Simulation summary

| crystal | space group | case | theory | remark | result |
|---|---|---|---|---|---|
| Ca3MgGe8O20 | Pm | - | DFT (PBEsol) | - | electron effective mass 0.31 electron masses |
| CaSiO3-walstromite | - | strontium substituting for calcium (SrCa) (site 1 of 3), 1 in 6 | DFT (r2SCAN) | - | substitution energy 0.24 eV |
| HfMoFe4 | #216 | zirconium substituting for hafnium (ZrHf), 1 in 4 | DFT (r2SCAN) | - | density of states within about 0.4 eV of the Fermi level 0.769 states/eV per atom; spin polarisation near the Fermi level 39.66 %; net spin moment of the cell 38.93 μB; largest spin moment on one atom 2.601 μB |
| GaAl3Sb2As2 | #38 | - | LC-ωPBE | - | shear modulus (Hill average) 44.88 GPa; Young's modulus (Hill average) 113.0 GPa; highest zone-centre vibration of the computed cell 388.0 cm⁻¹; Poisson's ratio (Hill average) 0.259; Vickers hardness (empirical estimate) 6.777 GPa; longitudinal speed of sound in a polycrystal 5.514 km/s |
| Cs3VO2S2 (1 0 0) surface | #44 | 16.3 Å film | DFT (r2SCAN) | doubtful: the cells may differ in a second way, such as a distortion that only some of them made, so their differences needn't come from the stated change | surface energy 0.03 J/m² |
| Sc2ZrGa2 | #127 | - | DFT (r2SCAN) | - | lattice constant a 7.626 Å; lattice constant c 3.448 Å; density 5.310 g/cm³; mean distance to the nearest neighbour 2.772 Å; shortest distance between two atoms 2.652 Å |
| ZrTi2Nb6 (1 0 0) surface | #12 | 9.6 Å film | HSE12s+SOC | - | work function 3.54 eV |
| ZrPd12Bi3 | #123 | neutral interstitial oxygen atom (O_i), 32-atom cell | r2SCAN+D3(BJ)-ATM | - | density of states within about 0.4 eV of the Fermi level 0.475 states/eV per atom |
| La2PtNi4Sb3 | #21 | arsenic substituting for antimony (AsSb) (5-fold site), 1 in 9 | DFT (r2SCAN) | - | substitution energy -0.63 eV |
| Cr | #223 | - | r2SCAN+SOC | - | density of states within about 0.4 eV of the Fermi level 0.705 states/eV per atom |
| Ta3WMn2 | #123 | - | MACE-MPA-0 (machine-learned potential) | - | lowest optical phonon at the zone centre (negative if imaginary) 76.44 cm⁻¹ |
| LaPdIn4Ga2 | #123 | neutral interstitial carbon atom (C_i), 32-atom cell, from the pure elements | DFT (r2SCAN) | - | formation energy 2.82 eV |